| compound | symmetry | system | method | isotropic ¹⁷O hyperfine coupling a [MHz] | axial ¹⁷O hyperfine coupling b (A∥ = a + 2b) [MHz] | quadrupole coupling eQVzz/h of ¹⁷O [MHz] | net spin on the atom (in its Voronoi cell) [electrons] |
|---|---|---|---|---|---|---|---|
| rutile titania | P4_2/mnm | substitutional Ru impurity at the Ti site (Ru_Ti), charge -1, spin 1/2, about D2h symmetry, nucleus: O with 3 Ti at 1.93 to 2.01 Å, 4.08 Å from the atom with the most spin, mean of 8 alike | PBEsol on HSE06 geometries | -0.25 | -0.51 | 1.07 | 0.003 |